Calculated properties

Task: estimate the r2SCAN+rVV10 result for tetrakis(ethylmethylamido)hafnium adsorbed on a full inhibitor layer of acetic acid (bound by AcOH + OH* → C2H3O2* + H2O; 3.4 per nm²), less one molecule per cell, on amorphous SiO2 surface with an OH density of 4.1 nm⁻² (1.45 nm² cell) (remark: one patch of a glass that a learned potential made; the slab has a lower form).
Answer: smallest separation between an Hf atom of the molecule and an O atom of an inhibitor 2.36 Å, z(Hf, precursor) − z(top heavy atom, undisturbed layer) 0.9 Å and q_Bader of the adsorbed molecule 0.07 e

Task: estimate the r2SCAN+rVV10 result for tetrakis(ethylmethylamido)hafnium adsorbed on a full inhibitor layer of acetic acid (bound by AcOH + NH2* → C2H3O2* + NH3; 4.3 per nm²), less one molecule per cell, on amorphous Si3N4 with 4.3×10¹⁴ cm⁻² NH2 and 4.3×10¹⁴ cm⁻² NH (1.16 nm² cell) (remark: crowded by its periodic images; one patch of a glass that a learned potential made; the slab has a lower form).
Answer: smallest separation between an Hf atom of the molecule and an O atom of an inhibitor 2.36 Å, z(Hf, precursor) − z(top heavy atom, undisturbed layer) 1.8 Å and q_Bader of the adsorbed molecule 0.02 e